First-principles data

* nitrogen dangling bond with two Ga and one Al back-bond neighbors near the interface between Al2O3 and Al0.25Ga0.75N(0001), 1.1 Å into the Al0.25Ga0.75N from interface 2, the N face, (000-1), of Al0.25Ga0.75N against Al2O3, total charge 0, reaction: N-H + H′2 → N-H′ + HH′: HSE06 (remark: one path at one site in one model; not checked against measurements) energy of the initial state relative to the neutral passivated site alone and H2 in the gas 1.45 eV, energy of the transition state relative to the neutral passivated site alone and H2 in the gas 4.14 eV, energy of the final state relative to the neutral passivated site alone and H2 in the gas 1.45 eV
* threefold-coordinated As with a dangling bond (bonded to one Al, one Ga and one In) near the interface of Al2O3 on As-terminated (001) In0.5Ga0.5As, 1.0 Å into the In0.5Ga0.5As from interface 2, the lower As-terminated (001) face of In0.5Ga0.5As against Al2O3, total charge 0, reaction: As-H + H′2 → As-H′ + HH′: HSE06 (remark: one path at one site in one model; an end point may not be fully relaxed; not checked against measurements) energy of the initial state relative to the neutral passivated site alone and H2 in the gas 0.33 eV
* Si3≡Si• dangling bond near the Si2N2O/Si(001) interface, 1.0 Å into the Si from interface 2, total charge 0, reaction: Si-H + H′2 → Si-H′ + HH′: HSE06 (remark: one path at one site in one model; this method missed its lab check) energy of the initial state relative to the neutral passivated site alone and H2 in the gas 0.82 eV, energy of the transition state relative to the neutral passivated site alone and H2 in the gas 2.70 eV, energy of the final state relative to the neutral passivated site alone and H2 in the gas 0.82 eV
* N dangling bond bonded to two Si, close to the interface of Si3N4 on polar GaN faces, 4.8 Å into the amorphous Si3N4 from interface 2, the N face, (000-1), of GaN against Si3N4, total charge 0, reaction: N-H + H′2 → N-H′ + HH′: HISS (remark: one path at one site in one model; not checked against measurements) energy of the initial state relative to the neutral passivated site alone and H2 in the gas 0.57 eV, energy of the final state relative to the neutral passivated site alone and H2 in the gas 0.57 eV
* an O dangling bond (backed by one Si) near the interface of SiO2 on the polar faces of 4H-SiC, 3.3 Å into the amorphous SiO2 from interface 1, the Si face, (0001), of 4H-SiC against SiO2, total charge 0, reaction: O-H + H′2 → O-H′ + HH′: HSE06 (remark: one path at one site in one model; this method missed its lab check) energy of the initial state relative to the neutral passivated site alone and H2 in the gas 0.18 eV, energy of the transition state relative to the neutral passivated site alone and H2 in the gas 3.30 eV, energy of the final state relative to the neutral passivated site alone and H2 in the gas 0.12 eV